First-principles data

InAs in Cmcm, orthorhombic; DFT (PBEsol); ΔH_f: -0.06 eV/atom [experiment: InAs (F-43m): formation enthalpy -58.6 kJ/mol (298 K)]
InB₂P₃ in P3m1, trigonal; PET-MAD-S 1.6 (machine-learned potential); ΔH_f: -0.09 eV/atom
Ti₂ScKO₆ in Pmm2, orthorhombic; DFT (PBE) (remark: doubtful: it includes the strain energy of another functional's geometry); ΔH_f: -2.94 eV/atom
Zr2S2SeTe in P3m1; PBE+D3(BJ); ΔH_f: -1.38 eV/atom
CoB in Pnma, orthorhombic; DFT (PBEsol); ΔH_f: -0.49 eV/atom
Zn₅MgS₆ in R3, rhombohedral; DFT (PBEsol); ΔH_f: -0.92 eV/atom
iridarsenite (IrAs₂); DFT (PBE); ΔH_f: -0.42 eV/atom
Li3Ga3NbO8 in R-3m; DFT (PBE); ΔH_f: -1.95 eV/atom
Ir₇PtGe₇Si in Cm, monoclinic; MACE-MPA-0 (machine-learned potential); ΔH_f: -0.40 eV/atom
ordered Sn₀.₀₆₂₅Ge₀.₀₆₂₅Si₀.₈₇₅ in P-42m, tetragonal; DFT (PBE); ΔH_f: 0.04 eV/atom
MoNb₂Si₆ in Immm, orthorhombic; DFT (PBEsol) (remark: doubtful: it includes the strain energy of another functional's geometry); ΔH_f: -0.57 eV/atom
AlNiCo in Cm, monoclinic; PET-OMat-S (machine-learned potential); ΔH_f: -0.30 eV/atom
BiAgO₂ in R-3m, rhombohedral; MACE-MPA-0 (machine-learned potential); ΔH_f: -0.91 eV/atom
CdCaAsCl in P-6m2; DFT-LDA (remark: doubtful: it includes the strain energy of another functional's geometry); ΔH_f: -1.15 eV/atom
InPO4 in Cmmm; DFT (PBE); ΔH_f: -1.48 eV/atom
ZrNbSi₂O₈ in I-4, tetragonal; MACE-MPA-0 (machine-learned potential); ΔH_f: -2.93 eV/atom
AuIrGe₂ in Pmn2₁, orthorhombic; PET-OMat-S (machine-learned potential); ΔH_f: -0.08 eV/atom
Ti2PdNiSi4 in Pm; MS2 (remark: doubtful: it includes the strain energy of another functional's geometry); ΔH_f: -0.35 eV/atom
Cd8Se3Te5 in Pm, Pm order with 46% unlike pairs; r2SCAN meta-GGA; ΔH_f: -0.62 eV/atom
PtCu₂ in Immm, orthorhombic; AM05 (remark: doubtful: it includes the strain energy of another functional's geometry); ΔH_f: -0.11 eV/atom
Ti₂SrPbO₆ in I-42m, tetragonal; r2SCAN meta-GGA; ΔH_f: -2.99 eV/atom
Al₃Co₃TaTi in Pmm2, orthorhombic; revPBE (remark: doubtful: it includes the strain energy of another functional's geometry); ΔH_f: -0.18 eV/atom
Ta₃HfSi₄ in Pmm2, orthorhombic; DFT (PBEsol) (remark: doubtful: it includes the strain energy of another functional's geometry); ΔH_f: -0.36 eV/atom
InCuClBr in Amm2, orthorhombic; optB88-vdW; ΔH_f: -0.63 eV/atom
CPb₂O₆ in C2, monoclinic; revPBE; ΔH_f: -0.62 eV/atom
tetragonal rutile SnO₂; WC (remark: doubtful: it includes the strain energy of another functional's geometry); ΔH_f: -1.69 eV/atom [experiment: formation enthalpy -580.7 kJ/mol (tetragonal, 298 K)]
CrBa₂Si₂O₈ in P4bm, tetragonal; WC (remark: doubtful: it includes the strain energy of another functional's geometry); ΔH_f: -2.80 eV/atom
PbSi₄CGe₄ in R3m, rhombohedral; MS2 (remark: doubtful: it includes the strain energy of another functional's geometry); ΔH_f: 0.47 eV/atom
ordered Sn₀.₅Ge₀.₂₅Si₀.₂₅O₂ in Pmmm, orthorhombic; MACE-MPA-0 (machine-learned potential); ΔH_f: -1.90 eV/atom
Fe₄HfY in F-43m, cubic, ferromagnetic order; DFT (PBEsol); ΔH_f: -0.19 eV/atom
CuGdSrO₄ in I4mm, tetragonal; DFT (PBEsol); ΔH_f: -2.32 eV/atom
InAuSSe in R3m, rhombohedral; PET-OMat-S (machine-learned potential); ΔH_f: -0.19 eV/atom